Simulation summary

At the DFT-r2SCAN level, irarsite (IrAsS) (space group P2$_1$3) shows a crystal density of 10.13 g cm⁻³, an average nearest-neighbor distance ⟨d$_{NN}$⟩ of 2.347 angstrom, a length of lattice vector a of 5.811 angstrom and an avg. NN distance at the As site (4 neighbors) of 2.409 angstrom. Measurements on IrAsS (pyrite type, Pa-3) find a density of 10.23 g/cm³ (298 K, X-ray density).
At the SevenNet-l3i5 (machine-learned potential) level, BaSrScSbO6 (space group Cm) shows a formation enthalpy of -2.68 eV atom⁻¹.
At the GFN1-xTB (tight binding) level, tungsten (space group Pm-3n) ((110) in-plane biaxial strain of +2.4%, no out-of-plane cell relaxation) shows an E(ε) − E(0) of 34.92 meV/atom and a mean biaxial stress (tension positive) of 12.03 GPa.
According to DFT-HSE06, LaCu$_2$Zn$_2$ (space group I4/mmm) (biaxial ε$_∥$ = +1%, (110) plane) has a computed E$_{gap}$ of 0.00 eV.
At the DFT-r2SCAN level, In10PN (space group P2/m) shows a bulk modulus of 45 GPa.
At the DFT-PBEsol level, NaPS$_2$ (space group C2/c) shows a low-frequency dielectric constant of 65.3.
According to DFT-PBEsol, GeSi3 (space group P3m1) (+1.2% biaxial strain in the (0001) plane) has an E(ε) − E(0) of 3.873 meV/atom and a mean biaxial stress (tension positive) of 2.475 GPa.
According to DFT-PBEsol, PbAl$_2$ZrO$_6$ (space group P-3m1) has a hole effective mass (harmonic mean over directions) of 1.435 m₀.